Nb substituting for W next to O substituting for Se in free-standing single-layer 2H-WSe<sub>2</sub>
functional: rev-vdW-DF2
remark: a carrier spreads over the cell; a lower bound, as the guest's own compounds aren't counted; not checked against measurements
neutral defect formation energy under W-rich conditions (Nb referenced to bcc Nb, O to O<sub>2</sub> gas): -3.54 eV
neutral defect formation energy under Se-rich conditions (Nb referenced to bcc Nb, O to O<sub>2</sub> gas): -4.28 eV

W_Mo defect in freestanding single-layer 2H-MoS<sub>2</sub> at +2% biaxial strain
functional: HSE06
remark: not checked against measurements
neutral-defect formation energy versus bcc W and bcc Mo: 0.14 eV

Nb substituting for W next to Cl substituting for S in free-standing single-layer 2H-WS<sub>2</sub>
functional: HSE06
remark: a lower bound, as the guest's own compounds aren't counted; not checked against measurements
neutral defect formation energy under W-rich conditions (Nb referenced to bcc Nb, Cl to Cl<sub>2</sub> gas): -2.29 eV
neutral defect formation energy under S-rich conditions (Nb referenced to bcc Nb, Cl to Cl<sub>2</sub> gas): -3.66 eV